ordered Ge1.5Si1.5N4 (space group C2), neutral vacant Ge site (site 1 of 2), 28-atom supercell, referenced to the pure elements by optB88-vdW (remark: doubtful: it includes the strain energy of another functional's geometry) => defect formation energy 7.32 eV
stishovite (SiO2), neutral interstitial H atom, in the silicon-rich limit, using a cell of 48 atoms by MACE-MPA-0+D3(BJ) (machine-learned potential) => defect formation energy 1.17 eV
NaBiTi2O6 (space group R3), neutral Na on the Ti site (6-fold site), 30-atom supercell, referenced to the pure elements by GGA-PBEsol (remark: doubtful: it includes the strain energy of another functional's geometry) => defect formation energy 8.98 eV
Au5Sn (space group R32), neutral Au vacancy (next to 9 Au and 3 Sn), 24-atom cell, Au-rich by SCAN (remark: doubtful: it includes the strain energy of another functional's geometry) => defect formation energy 0.21 eV
InGa2SbAs2 (space group P3m1), neutral Ga self-interstitial, 24-atom supercell, referenced to the pure elements by GGA-PBE (remark: doubtful: it includes the strain energy of another functional's geometry) => defect formation energy 2.14 eV
ordered In0.2Ga0.4Al0.4N (space group Cm), neutral vacant N site (next to 3 Ga and 1 In), 30-atom supercell, referenced to the pure elements by r²SCAN => defect formation energy 3.55 eV
InSb (space group P3m1), neutral In-on-Sb antisite, 36-atom cell, Sb-rich by r²SCAN (remark: doubtful: it includes the strain energy of another functional's geometry) => defect formation energy 1.91 eV
L12 HfRh3, neutral vacant Rh site, in the rhodium-rich limit, using a cell of 32 atoms by PET-MAD-S 1.6 (machine-learned potential) => defect formation energy 2.31 eV
ordered CdS0.5Se0.25Te0.25 (space group Pm), neutral Cd on the Te site, 32-atom supercell, referenced to the pure elements by r²SCAN => defect formation energy 2.74 eV
Ni, neutral Ni self-interstitial, 27-atom supercell, referenced to the pure elements by SevenNet-0 (machine-learned potential) => defect formation energy 4.74 eV
WMoS2Se2 (space group P3m1), neutral Mo vacancy (next to 3 S and 3 Se), 36-atom cell, from the pure elements by LDA (remark: doubtful: it includes the strain energy of another functional's geometry) => defect formation energy 5.94 eV
Zn6S2Se3Te (space group P3m1), neutral vacant Se site (site 1 of 3), 36-atom supercell, referenced to the pure elements by GGA-PBEsol => defect formation energy 3.50 eV
PbGe7 (space group P3m1), neutral Ge interstitial, 32-atom cell, Ge-rich by GGA-PBE => defect formation energy 1.03 eV
ordered Mg0.6Zn0.4O (space group I4/mmm), neutral Zn on the Mg site (site 2 of 2), 50-atom supercell, referenced to the pure elements by PET-OMat-S (machine-learned potential) => defect formation energy 2.77 eV
Sc5Ta5Ge6 (space group Pm), neutral vacant Ta site (site 1 of 4), 32-atom supercell, referenced to the pure elements by PET-OMAD-S (machine-learned potential) => defect formation energy 1.81 eV
ordered W0.75Mo0.25SeTe (space group Cm), neutral Se self-interstitial, 24-atom supercell, referenced to the pure elements by PBE+D3(BJ) => defect formation energy 3.63 eV
V2CoNiSi2 (space group P-4m2), neutral Si on the Ni site, 24-atom supercell, referenced to the pure elements by GGA-PBE => defect formation energy 2.24 eV
SrRuO3 (space group Cmcm), neutral H interstitial, 30-atom cell, from the pure elements by GGA-PBE => defect formation energy -0.18 eV
Hg2Sb2Te5 (space group P-3m1), neutral Hg on the Te site (next to 6 Hg), 36-atom supercell, referenced to the pure elements by LDA (remark: doubtful: it includes the strain energy of another functional's geometry) => defect formation energy 0.36 eV
η-Zr4Ru2N, neutral vacant Zr site (6-fold site), 28-atom supercell, referenced to the pure elements by LAK (remark: doubtful: it includes the strain energy of another functional's geometry) => defect formation energy 2.37 eV
ordered W0.5Mo0.5S2 (space group P-6m2), neutral Mo self-interstitial, 24-atom supercell, referenced to the pure elements by PBE+D3(BJ) => defect formation energy 2.32 eV
Se (space group P3_121), neutral interstitial H atom, 27-atom supercell, referenced to the pure elements by AM05 (remark: doubtful: it includes the strain energy of another functional's geometry) => defect formation energy 1.09 eV
BiTeI (space group P3m1), neutral vacant Bi site, 27-atom supercell, referenced to the pure elements by PBE+D3(BJ) (remark: doubtful) => defect formation energy 3.30 eV
Pb5Sn3Se8 (space group P2/m), neutral vacant Se site (site 3 of 5), 32-atom supercell, referenced to the pure elements by GGA-PBE (remark: doubtful: it includes the strain energy of another functional's geometry) => defect formation energy 1.99 eV
ordered Hf1.5Zr0.5NbN3 (space group P3m1), neutral vacant Nb site (site 1 of 2), 36-atom supercell, referenced to the pure elements by SevenNet-0 (machine-learned potential) => defect formation energy 0.81 eV
ordered Na0.5Li0.5Ba3N (space group P-6m2), neutral Ba self-interstitial, 30-atom supercell, referenced to the pure elements by SevenNet-l3i5 (machine-learned potential) => defect formation energy 0.73 eV
ordered Mg0.5Zn0.5Se (space group P3m1), neutral vacant Zn site (site 1 of 3), 36-atom supercell, referenced to the pure elements by vdW-DF (remark: doubtful: it includes the strain energy of another functional's geometry) => defect formation energy 3.67 eV
CuInSn2P4 (space group I-4), neutral vacant Sn site (site 1 of 2), 32-atom supercell, referenced to the pure elements by GGA-PBEsol => defect formation energy 3.57 eV
ZrMoN2 (space group P-6m2), neutral Mo-on-Zr antisite, 36-atom cell, from the pure elements by GGA-PBEsol => defect formation energy 1.99 eV
covellite CuS, neutral Cu on the S site (5-fold site), in the copper-rich limit, using a cell of 36 atoms by GGA-PBEsol => defect formation energy 3.09 eV
A15 Mo3Ga (space group Pm-3n), neutral vacant Ga site, in the gallium-rich limit, using a cell of 32 atoms by GGA-PBE => defect formation energy 3.33 eV
SnSi7C8 (space group Cm), neutral C vacancy (site 5 of 8), 32-atom cell, from the pure elements by optB88-vdW (remark: doubtful: it includes the strain energy of another functional's geometry) => defect formation energy 4.40 eV